DFT results

Ge–Ge bond oxidation in GeH2(GeH3)-GeH3 (a germanium cluster model) by Cl2 in aqueous solution, oxidation in a single elementary step, 1 molar etchant, 3 more waters included explicitly
functional: LC-ωPBE-D3(BJ)/SMD//B3LYP-D4
remark: this method missed its lab check; the change with temperature is unreliable; ωB97M-V's barriers for Ge and SiGe are far above those from measured etch rates
log10 of the per-bond transition state theory rate in s⁻¹ at 80 °C in 1 M etchant: -6.3

aqueous SiF3-OSi(OSiH3)3 + HF reaction (Si–O cleavage, SiO2 cluster model), associative pathway, 3 additional explicit waters, etchant concentration 1 mol/L
functional: LC-ωPBE-D3(BJ)/SMD//B3LYP-D4
remark: this method missed its lab check; the change with temperature is unreliable
log10 of the per-bond transition state theory rate in s⁻¹ at 80 °C in 1 M etchant: 6.4